LDA run on monoclinic ordered Bi₂S₀.₅Se₂.₅ [C2/m] (remark: without LO-TO splitting) finished: ω_max(Γ) = 196 cm^-1
MACE-MPA-0 (machine-learned potential) run on monoclinic BiSb₃Se₂Te₄ [Cm] (remark: without LO-TO splitting) finished: ω_max(Γ) = 177 cm^-1
PBEsol run on orthorhombic Zn₅S₃SeTe [Imm2] (remark: without LO-TO splitting) finished: ω_max(Γ) = 311 cm^-1
PBEsol run on monoclinic Li₂VMoO₄ [C2/m] (remark: without LO-TO splitting) finished: ω_max(Γ) = 648 cm^-1
PET-MAD-S 1.6 (machine-learned potential) run on tetragonal Y₂Sc₂InN₅ [I4/mmm] (remark: without LO-TO splitting) finished: ω_max(Γ) = 634 cm^-1
PET-MAD-S 1.6 (machine-learned potential) run on Ta2WMo3 [Amm2] (remark: without LO-TO splitting) finished: ω_max(Γ) = 217 cm^-1
PBE run on CoCuAl2 [P4/mmm] (remark: without LO-TO splitting) finished: ω_max(Γ) = 357 cm^-1
PBE run on monoclinic Nb₂Mo₃ [C2/m] (remark: without LO-TO splitting) finished: ω_max(Γ) = 243 cm^-1
PET-OMat-S (machine-learned potential) run on Mn2IrPt [C2/m] (remark: not the ground state; without LO-TO splitting) finished: ω_max(Γ) = 271 cm^-1
SevenNet-l3i5 (machine-learned potential) run on orthorhombic TiTaWMo [Cmm2] (remark: without LO-TO splitting) finished: ω_max(Γ) = 230 cm^-1
PBEsol run on rhombohedral Li₂TaNbO₆ [R-3] (remark: without LO-TO splitting) finished: ω_max(Γ) = 890 cm^-1